Simulation summary

harmonic transition-state theory on RPBE//rev-vdW-DF2 gives the reaction Mo(CH2CHCH2)Cp(CO)2* → Mo(CH2CHCH2)(CO)2* + (Cp)* on Mo(321) precovered with 1.8 (Cp) per nm² (cell cross-section 1.67 nm^2) (remark: an adsorbate's ring lies on the surface, and has nearly left its metal; it may split as it lands; the barrier may be far too high, as the path may not begin at the reactant's lowest pose; a lower path, on which other bonds change too, may exist; only an estimate, as no saddle converged; may be too fast, as any rise to the separated fragments isn't counted) a log10 k_fwd (s⁻¹) at 200 °C of -35.9, a log10 k_fwd (s⁻¹) at 300 °C of -26.9 and a log10 k_fwd (s⁻¹) at 400 °C of -20.6. harmonic transition-state theory on RPBE//rev-vdW-DF2 gives the reaction Ru(PhEt)(chd)* → Ru(PhEt)* + chd* on Ru(10-15) precovered with 5.9 CO per nm² (1.69 nm² cell, PhEt: ethylbenzene, chd: 1,3-cyclohexadiene) (remark: a bond is so stretched that an adsorbate may be little more than its pieces; an adsorbate's ring lies on the surface, and has nearly left its metal; the barrier may be far too high, as the path may not begin at the reactant's lowest pose; the barrier may be far too high, as the top wasn't joined to the reactant; no saddle, as the path falls straight to the products; may be too fast, as any rise to the separated fragments isn't counted; the reactant is unbound in this method, so this means little) a log10 k_fwd (s⁻¹) at 200 °C of 9.3, a log10 k_fwd (s⁻¹) at 300 °C of 10.0 and a log10 k_fwd (s⁻¹) at 400 °C of 10.5. harmonic transition-state theory on r²SCAN+rVV10//rev-vdW-DF2 gives CHCCHO* → CHCCO* + H* on Rh(100) (remark: the same calculation in rev-vdW-DF2 missed its lab check on barriers) a log10 k_fwd (s⁻¹) at 200 °C of 4.3, a log10 k_fwd (s⁻¹) at 300 °C of 6.1, a log10 k_fwd (s⁻¹) at 400 °C of 7.3, a log10 of the reverse rate coefficient in s⁻¹ per surface site at 300 °C, for unit coverages of the reacting species of 4.1 and a common logarithm of the reaction probability per molecule striking the surface from the gas at 300 °C of 0.0. harmonic transition-state theory on RPBE//rev-vdW-DF2 gives the reaction Si3H8* → SiH3SiH2SiH2* + H* on Ni/Si-terminated NiSi(111) precovered with 1.7 CH2CHCH2 per nm² (1.16 nm² cell) (remark: the saddle has no imaginary mode on a rigid slab; the saddle is mainly another motion than the bond's breaking; the reactant is unbound in this method, so this means little) a log10 k_fwd (s⁻¹) at 200 °C of 9.9, a log10 k_fwd (s⁻¹) at 300 °C of 10.3 and a log10 k_fwd (s⁻¹) at 400 °C of 10.6.